DFT results

formula	symmetry	system	theory	ionization potential [eV]
ScNbCo₂Bi₂(100)	Pmn2₁	top layer ScNbCo₂Bi₂, then ScNbCo₂Bi₂, from the bulk band edges	HSE06	4.22